First-principles data

- GeNb2Te4 (P2_1/c), temperature: 300: Boltzmann equation in r2SCAN+rVV10 Tr(κL)/3 at 300 K from DFT (r2SCAN) and the Boltzmann transport equation 9.27 W/(m K), lattice contribution to the thermal conductivity along the least conducting axis at 300 K, calculated by solving the BTE with the r²SCAN functional 1.33 W/(m K), κ_lat anisotropy (most conductive over least conductive direction) at T = 300 K in r2SCAN with a dispersion correction 10.2, mean relative phonon linewidth at 300 K (dispersion-corrected r2SCAN) 0.8 %, off-diagonal share of the lattice thermal conductivity at 300 K from r2SCAN Boltzmann transport 1.00 %
- CaAs2O6 (P-31m), temperature: 300: Boltzmann equation in r2SCAN Tr(κL)/3 at 300 K from DFT (r2SCAN) and the Boltzmann transport equation 17.15 W/(m K), lattice contribution to the thermal conductivity along the least conducting axis at 300 K, calculated by solving the BTE with the r²SCAN functional 7.80 W/(m K), r2SCAN Boltzmann-transport lattice thermal conductivity anisotropy (highest/lowest direction) at 300 K 2.80, r2SCAN BTE mode-averaged phonon linewidth normalized by frequency at 300 K 0.85 %, off-diagonal share of the lattice thermal conductivity at 300 K from r2SCAN Boltzmann transport 1.91 %